First-principles data

As measured, CsAu (Pm-3m) has a density of 7.065 g/cm³ (CsCl type). cubic CsAu (space group Pm-3m, no. 221) was studied in r2SCAN+rVV10, where its density ρ equals 7.45 g/cc and its crystal binding energy relative to isolated atoms equals 2.61 eV/atom.

orthorhombic BaLuHO2 (space group Imma, no. 74) was studied in r2SCAN, where its density ρ equals 7.40 g/cc, its decomposition energy ΔEd (compound minus competing phases) equals 45 meV atom⁻¹ and its crystal binding energy relative to isolated atoms equals 5.53 eV/atom.

Within PBEsol, cubic InGaW3O12 (space group P213, no. 198) is found to have a density ρ of 4.96 g/cc and a decomposition energy ΔEd (compound minus competing phases) of 57 meV atom⁻¹.

Within r2SCAN, LaAlN2 (space group P3121) is found to have a density ρ of 5.50 g/cc, a decomposition energy ΔEd (compound minus competing phases) of 0 meV atom⁻¹ and a crystal binding energy relative to isolated atoms of 5.87 eV/atom.